Calculated properties

We ran PET-OMAD-S (machine-learned potential) on monoclinic Tl2ScYSe4 in P2/m, #10 and found that its K0 is 45 GPa.
When tetragonal CoIrSi in P4/nmm, #129 is calculated with SevenNet-l3i5 (machine-learned potential), the K0 is 292 GPa.
We ran MACE-MPA-0 (machine-learned potential) on orthorhombic In3PAs2 in Immm, #71 and found that its K0 is 68 GPa.
We ran PBEsol on tetragonal TiYGe in P4/nmm, #129 and found that its K0 is 94 GPa.